{"formula": "GeOs4Te7", "sg": "R3", "case": "(11-23) surface", "xc": "DFT (r2SCAN)", "surface energy [J/m2]": 1.01}
{"formula": "hexagonal CaSiTeO6", "sg": "P6322", "case": "(10-13) surface", "xc": "DFT (r2SCAN)", "remark": "may be polar", "surface energy [J/m2]": 1.31}